Compound; Space group; Method; Result
CsRbY2S4; P-6m2; r2SCAN+rVV10; "mean Bader basin volume V_Bader of Cs 34.7 Å³; mean Bader basin volume V_Bader of Rb 27.3 Å³; mean Bader basin volume V_Bader of Y 14.6 Å³; mean Bader basin volume V_Bader of S 32.7 Å³"
La3Rh2PdSn3; P-62m; r2SCAN; "mean Bader basin volume V_Bader of La 21.8 Å³; mean Bader basin volume V_Bader of Rh 24.5 Å³; mean Bader basin volume V_Bader of Pd 21.4 Å³; mean Bader basin volume V_Bader of Sn 24.6 Å³"